Simulation summary

With PBEsol, we obtain for TaNi<sub>2</sub>In [Fm-3m, No. 225] (remark: without LO-TO splitting) an ω<sub>max</sub>(Γ) of 198 cm^-1.